DFT results

| crystal | case | functional | remark | result |
|---|---|---|---|---|
| a-HfO<sub>2</sub> (6.7 OH/nm²) | (cyclopentadienyl)tris(dimethylamido)hafnium adsorbed on a full inhibitor layer of 1-octanethiol (bound by OctSH + OH* → C8H17S* + H2O; 4.2 per nm²), slab cell with a surface area of 1.19 nm² | transition-state theory on r2SCAN+rVV10 | not checked against measurements; one patch of a glass that a learned potential made; with estimated vibrations | log10[k<sub>des</sub>,mol (s⁻¹)] at 150 °C 12.0 |
| clean TiN(100) | reaction [C4H9S]* + Co(CO)3(NO) → [C4H9S]Co(CO)2(NO)* + CO at a full inhibitor layer of butanethiol (bound by BuSH → C4H9S* + ½ H2; 5.6 per nm²), slab cell with a surface area of 1.78 nm² | r2SCAN+rVV10 | not checked against measurements; other bonds change too; the reference layer relaxed to a lower form | overall reaction energy, separated reactants to separated products 2.20 eV |
| a-SiO<sub>2</sub> (4.1 OH/nm²) | (ethylcyclopentadienyl)(pyrrolyl)ruthenium adsorbed on a full inhibitor layer of (dimethylamino)trimethylsilane (bound by SiMe3(NMe2) + H* → SiC3H9* + C2H7N; 2.8 per nm²), less one molecule per cell,, slab cell with a surface area of 1.45 nm² | transition-state theory on HSE06-D3(BJ)//r2SCAN+rVV10 | not checked against measurements; one patch of a glass that a learned potential made; the slab has a lower form; with estimated vibrations | Arrhenius activation energy for molecular desorption (250 °C) 0.67 eV; log10[k<sub>des</sub>,mol (s⁻¹)] at 150 °C 9.9; log10[k<sub>des</sub>,mol (s⁻¹)] at 250 °C 11.5; log10[k<sub>des</sub>,mol (s⁻¹)] at 350 °C 12.5 |